Calculations on the (101) facet of IrRhY (space group #74) (terminated by Y over Rh2Ir) with DFT (r2SCAN) yield a workfunction of 2.24 eV.
Calculations on the (100) facet of ZnRh5Sc2B2 (space group #127) (terminated by RhZn over Rh) with DFT (r2SCAN) yield a workfunction of 3.85 eV.
With DFT (r2SCAN), we obtain for the (021) facet of Ga2NiTm (space group #63) (terminated by Tm over Ga) a workfunction of 3.71 eV.
Calculations on the (10-11) surface of Au2InGa2 (space group P63/mmc) (ending in InGa over Au) with DFT (r2SCAN) yield a workfunction of 4.22 eV.
Calculations on the (001) facet of Sn3CaBa (space group #64) (terminated by 2 Ba over BaSn) with DFT (r2SCAN) yield a workfunction of 2.17 eV.
Calculations on the (001) surface of SrAg2InGe (space group Imm2) (ending in half a plane of Ag over In) with DFT (r2SCAN) yield a workfunction of 4.17 eV.
Calculations on the (100) facet of Cu3Au-type SnPt3 (terminated by 2 Pt over PtSn) with DFT (r2SCAN) yield a workfunction of 5.48 eV.
Calculations on the (001) facet of SnTi3 (space group #63) (terminated by SnTi3 over SnTi3) with DFT (r2SCAN) yield a workfunction of 4.19 eV.
Calculations on the (011) facet of La3B2N4 (space group #71) (terminated by half a plane of La over N) with DFT (r2SCAN) yield a workfunction of 1.29 eV.
Calculations on the (101) facet of InBaP (space group #62) (terminated by Ba (out of BaP) over P (out of BaP) and Ba) with r²SCAN+rVV10 yield a workfunction of 2.53 eV.
Calculations on the (110) surface of Mo3Co2N (space group P4132) (ending in N (out of Co2N) over 2 Mo) with DFT (r2SCAN) yield a workfunction of 3.82 eV.
With DFT (r2SCAN), we obtain for the (111) facet of FeSi-type osmium monosilicide (terminated by half a plane of Os over 3 Si) a workfunction of 4.70 eV.
Calculations on the (10-10) surface of CaNi2Si (space group P63/mmc) (ending in CaNi2 over CaNi2) with DFT (r2SCAN) yield a workfunction of 3.46 eV.
With DFT (r2SCAN), we obtain for the (001) surface of SrPdIn2 (space group Cmcm) (ending in SrPd over In) a workfunction of 2.72 eV.
With DFT (r2SCAN), we obtain for the (20-21) surface of LaCo3Ga2 (space group P6/mmm) (ending in 2 Ga over 2 Co) a workfunction of 4.02 eV.
Calculations on the (103) surface of SrMg2PtAu (space group I4mm) (ending in Mg over Au) with DFT (r2SCAN) yield a workfunction of 3.30 eV.
With r²SCAN+rVV10, we obtain for the (211) facet of La4As3 (space group #220) (terminated by La over La and As) a workfunction of 2.49 eV.
Calculations on the (100) facet of Cu3Au-type Zn3Mn (terminated by MnZn over 2 Zn) with DFT (r2SCAN) yield a workfunction of 4.43 eV.
With DFT (r2SCAN), we obtain for the (001) facet of Ru2La5 (space group #15) (terminated by La over La and La) a workfunction of 2.62 eV.
Calculations on the (0001) surface of Ca4Ag3Sn (space group R-3m) (ending in Ag over Ca, Ag, Ca and Sn) with DFT (r2SCAN) yield a workfunction of 3.10 eV.
Calculations on the (100) facet of GaHf2 (space group #140) (terminated by half a plane of Ga over Hf) with DFT (r2SCAN) yield a workfunction of 4.15 eV.
Calculations on the (112) facet of AgTe2Se (space group #107) (terminated by AgTe over TeSe) with r²SCAN+rVV10 yield a workfunction of 4.62 eV.
With DFT (r2SCAN), we obtain for the (111) surface of ZrCu2Zn (space group Fm-3m) (ending in half a plane of Cu over Zn) a workfunction of 4.08 eV.
Calculations on the (111) facet of Ba14LiNa14N6 (space group #225) (terminated by Na (out of 3 Na) over 3 Na and Ba) with DFT (r2SCAN) yield a workfunction of 2.51 eV.
With r²SCAN+rVV10, we obtain for the (110) facet of CdCu2GeTeSe3 (space group #8) (terminated by half a plane of Te over Cu) a workfunction of 5.41 eV.
With DFT (r2SCAN), we obtain for the (001) facet of palladium silicide (space group #129) (terminated by Pd over Si) a workfunction of 4.44 eV. Experimentally, Pd2Si (P-62m) has a work function of 5.1 eV.
Calculations on the (101) surface of TbRu2Ge2 (space group I4/mmm) (ending in half a plane of Tb over Ru) with DFT (r2SCAN) yield a workfunction of 3.78 eV.
With DFT (r2SCAN), we obtain for the (10-10) facet of Mn6YGe6 (space group #191) (terminated by YMn2Ge2 over 2 Ge) a workfunction of 3.99 eV.
Calculations on the (011) surface of Mo3Cr2MnB4 (space group Amm2) (ending in Cr over B, Mo and Mn) with DFT (r2SCAN) yield a workfunction of 4.10 eV.
With DFT (r2SCAN), we obtain for the (110) surface of ScSn3 (space group Cmcm) (ending in Sn over Sn, Sn and Sc) a workfunction of 4.33 eV.
Calculations on the (110) facet of Al8Cu4Np (space group #139) (terminated by 2 Al over 2 Al and NpCu2) with DFT (r2SCAN) yield a workfunction of 4.32 eV.
With DFT (r2SCAN), we obtain for the (01-12) facet of Sn2Co3S2 (space group #166) (terminated by CoSn2 over S) a workfunction of 4.10 eV.